Formula; System; Functional; Remark; Result
amorphous ternary oxide containing indium and zinc in a mole ratio of 1 to 1; "O atom (bonded to 4 Zn; 3.41 Å from the defect) at interstitial H (charge +1; as a hydroxyl; nearest metals Zn at 2.4 Å, In at 2.5 Å, Zn at 2.6 Å, In at 2.6 Å and In at 2.7 Å)"; r2SCAN; "such values missed their lab check; a learned potential made the glass"; "¹⁷O C_Q 2.57 MHz; asymmetry ηQ of the quadrupole coupling tensor 0.20"
a-HfO2 (6.7 OH/nm²); reaction MoCl5 → MoCl4* + Cl*, 1.19 nm² surface unit cell; r2SCAN+rVV10; "one patch of a glass that a learned potential made; other bonds change too"; "Bader atomic charge of the Hf atom taking part in the reaction, at the transition state 2.73 e; Bader atomic charge of the O atom taking part in the reaction, at the transition state -0.97 e; Bader atomic charge of the Mo atom taking part in the reaction, at the transition state 2.25 e; Bader atomic charge of the Cl atom taking part in the reaction, at the transition state -0.69 e"
amorphous oxide with a metal composition of In:Ga:Zn = 2:2:1; "O atom (bonded to 2 In and 1 Ga; 3.36 Å from the defect) at interstitial H (charge +1; as a hydroxyl; nearest metals In at 2.3 Å, Ga at 2.6 Å, In at 2.6 Å, In at 2.7 Å and Ga at 2.9 Å)"; HSE06 on r2SCAN geometries; "such values missed their lab check; a learned potential made the glass"; ¹⁷O C_Q 5.56 MHz
hydroxylated α-cristobalite SiO2(101) (single silanols, 4.9 OH/nm²); "O atom (in C8H12HfNO2; bonded to C and Hf; accepting an H bond from O; one of 2 alike) of the adsorbed product of the step O-Hf(C5H5)(NMe2)2* + HCOOH → O-Hf(C5H5)(NMe2)(O2CH)* + HNMe2 (earlier: HfCp(NMe2)3 binds at O-H and loses NMe2 as HNMe2), surface coverage 0.61 nm⁻²"; r2SCAN on r2SCAN+rVV10 geometries; the product may have lower forms; "ground-state q_Bader(O) -1.26 e; Bader charge on O in the core-hole state, including the charge of the hole -0.73 e; increase in the adsorbate's Bader electron population with the core hole (an overestimate of the charge transfer) 0.10"
an adlayer of HCOO on Pt(111); 1.29 nm² cell; RPBE//rev-vdW-DF2; -; "E_f/adsorbate (mean) at 0.8 per nm², gas references H2O, CH4 and H2 2.60 eV; E_f/adsorbate (mean) at 2.3 per nm², gas references H2O, CH4 and H2 2.64 eV; E_f/adsorbate (mean) at 3.9 per nm², gas references H2O, CH4 and H2 2.65 eV; E_f/adsorbate (mean) at 4.7 per nm², gas references H2O, CH4 and H2 2.70 eV; E_f/adsorbate (mean) at 6.2 per nm², gas references H2O, CH4 and H2 2.76 eV; E_f/adsorbate (mean) at 7.0 per nm², gas references H2O, CH4 and H2 2.79 eV"
amorphous InGaZnO4 with a low mass density of 5.24 g cm⁻³; "Zn atom (bonded to 3 O and 1 H; to 4 O without the defect; 1.73 Å from the defect) at an O vacancy holding one H (charge +1; as H on metal; the missing O was bonded to 1 In, 1 Ga and 1 Zn; nearest metals Ga at 1.6 Å, Zn at 2.1 Å, In at 2.5 Å, Zn at 3.0 Å and In at 3.6 Å)"; LAK on r2SCAN geometries; "such values missed their lab check; a learned potential made the glass"; C_Q(⁶⁷Zn) 32.5 MHz
gaseous MnEt(CO)5; -; PBE0-D3(BJ); -; "shortest Mn-C bond length (center to ligand) 1.808 Å; longest Mn-C bond length, centre to ligand 2.191 Å; intrinsic atomic orbital (IAO) charge of the central Mn atom 0.47 e; Bader charge of the central Mn atom 0.98 e"
clean Cu(111); "HfCl4 adsorbed on a full inhibitor layer of methanethiol (bound by MeSH → CH3S* + ½ H2; 6.1 per nm²), 1.48 nm² periodic slab, gas held at 10 Pa"; transition-state theory on r2SCAN+rVV10; "not checked against measurements; the inhibitors move aside, over an unknown barrier; with estimated vibrations"; log₁₀ of the equilibrium fractional surface coverage of the undissociated molecule at 250 °C, reactions excluded -3.4
the gas-phase dissociative electron attachment e⁻ + (CF3)2CHOH → CF3CHOH + CF3⁻; parent molecule: hexafluoroisopropanol; ωB97M-V//ωB97X-D3(BJ); not checked against measurements; thermochemical threshold at 0 K 2.01 eV
[ZrF6]²⁻ anion in water; octahedral coordination, spin singlet; ωB97M-V/SMD//B3LYP-D4 with no outer waters; -; "highest occupied orbital eigenvalue εH -11.999 eV; lowest unoccupied molecular orbital (LUMO) energy (state may be diffuse) 0.930 eV; gas-to-solution transfer energy (continuum solvent model) -809.3 kJ mol⁻¹; μ (center-of-mass origin) 0.01 D"
amorphous oxide with a metal composition of In:Ga:Zn = 1:1:2; "O atom (bonded to 1 Ga and 2 Zn; to 1 In, 1 Ga and 2 Zn without the defect; 2.38 Å from the defect) at an O vacancy holding two H (charge +2; as one H on metal and a hydroxyl; the missing O was bonded to 1 In, 1 Ga and 2 Zn; nearest metals In at 2.0 Å, Zn at 2.2 Å, Zn at 2.4 Å, Ga at 2.6 Å and Zn at 3.5 Å)"; r2SCAN; "not checked against measurements; a learned potential made the glass; includes a lasting rearrangement of the glass; without the cell's charged background, about 0.2 eV higher per unit of positive charge; with the core hole its sign may differ"; "O 1s binding energy shift in the initial-state approximation, relative to the O mean in the pristine film 0.16 eV; O 1s binding energy shift in the initial-state approximation, relative to the same atom without the defect -0.64 eV"
beta-gallium sesquioxide; complex of the hydrogen interstitial and a germanium-for-gallium substitution, charge 0, at a 4-fold site of Ga, C1 symmetry, local vibrational mode: the 2nd highest of 3, mainly a stretch of Ga-H; r2SCAN; -; "deuterium isotopic shift Δν in the harmonic approximation (D substituted for the defect H) -373.9 cm^-1; harmonic isotopic frequency ratio ω_H/ωD (D substituted for the H atom of the defect) 1.370"